Computed values

crystal	case	functional	remark	result
the gas-phase dissociative ionization e⁻ + AcOH → CH3CO⁺ + OH + 2 e⁻	parent molecule: acetic acid	ωB97M-V//ωB97X-D3(BJ)	-	thermochemical onset at 0 K 11.57 eV
gaseous Rh(hfac)(C2H4)	name: (ethylene)(hexafluoroacetylacetonato)rhodium	B2GP-PLYP-D3(BJ)//ωB97X-D3(BJ)	not checked against measurements	IP_vert 8.24 eV; adiabatic ionization energy 8.07 eV; AEA 1.99 eV; first VDE of the corresponding monoanion 2.52 eV
clean Si(100)-p(2×2) with buckled dimers	cell area 1.18 nm²	r2SCAN+rVV10	-	vacuum-referenced VBM of the slab's upper half -5.34 eV; conduction band minimum of the slab's upper half relative to vacuum -4.99 eV
reaction CH<sub>3</sub>OH* + Cl* → CH<sub>3</sub>O* + HCl* on the Co(0001) surface	-	optB88-vdW//rev-vdW-DF2	not checked against measurements	reaction energy for separately adsorbed reactants and products 0.99 eV